Simulation summary

KAg2TaS4 (I-42m) / HSE / calculated band gap E<sub>g</sub> 1.6 eV
Tl2Zn3Se4 (Amm2) / r²SCAN+rVV10 / cell volume per atom 25 Å^3/atom
(001)-oriented BaBeIr surface (P4/nmm) / r²SCAN+rVV10 / surface energy σ 0.3 J m⁻²
(001)-oriented CsP<sub>2</sub>Ru<sub>2</sub> surface (I4/mmm) / r²SCAN+rVV10 / WF 0.8 eV
isolated niobium in 5-nm-thick HfO<sub>2</sub> atop 3.8-nm-thick SiO<sub>2</sub> / HSE / E<sub>B</sub> 0.000 eV
BH<sub>3</sub>Na (C2/m) / PBE0 / cell volume per atom 10 Å^3/atom
Nb Σ5(310) grain boundary with two B atoms / VASP (PBEsol) / excess energy per unit grain boundary area -1.08 J m⁻² / solute segregation energy -2.54 eV per solute / grain boundary embrittling potency -1.73 eV per solute
RbBO2 (R-3c) / r²SCAN / magnetic moment 0.0 μB/atom